Calculated properties

SrPd2ZnGa (I-4m2), neutral Sr vacancy, 25-atom cell by DFT-HSE06 -> DOS within ~0.4 eV of EF 0.347 states/eV per atom
IrLa6P2Se3 (P-1, triclinic) by DFT-HSE06 -> DOS within ~0.4 eV of EF 0.433 states/eV per atom
AlGa3Cu4Sc2 (P-4m2, tetragonal), zinc-for-copper substitution (site 1 of 3), 1 of 16 replaced by DFT-PBEsol -> DOS within ~0.4 eV of EF 0.510 states/eV per atom
ordered ZrS1.5Te0.5 (C2/m, monoclinic) by rVV10 -> DOS within ~0.4 eV of EF 0.229 states/eV per atom
CuNb2CS2 (P3m1, trigonal) by BEEF-vdW -> DOS within ~0.4 eV of EF 0.287 states/eV per atom
ordered In0.5Ga0.5As (R-3m, rhombohedral), thallium-for-gallium substitution, 1 of 7 replaced by MS1 -> DOS within ~0.4 eV of EF 0.489 states/eV per atom
Zn2AuPd8 (Immm, orthorhombic) by DFT-HSE06 -> DOS within ~0.4 eV of EF 0.606 states/eV per atom
Al5BN3As3 (P3m1, trigonal), silicon-for-arsenic substitution (site 3 of 3), 1 of 12 replaced by DFT (LDA) -> DOS within ~0.4 eV of EF 0.134 states/eV per atom
AgIn3Sn2S8 (R3m), Te substituting for S (next to 1 Ag, 2 In and 1 Sn), 1 in 16 by v2-sregTM -> DOS within ~0.4 eV of EF 0.097 states/eV per atom
Sc4AsSb2Bi (P2/m, monoclinic), neutral arsenic-on-bismuth antisite, 32-atom supercell by r²SCAN+SOC -> DOS within ~0.4 eV of EF 0.179 states/eV per atom
In2Y4O (I4/mmm, tetragonal), neutral yttrium-on-indium antisite, 35-atom supercell by HSE12 -> DOS within ~0.4 eV of EF 0.402 states/eV per atom
D03 Fe3Ge, platinum-for-iron substitution (next to 8 Fe), 16.7% Pt-doped by HSEsol -> DOS within ~0.4 eV of EF 0.347 states/eV per atom, spin polarisation near the Fermi level -39.72 %, net μ_spin per cell 14.83 μ_B, largest atomic spin magnetic moment 3.168 μ_B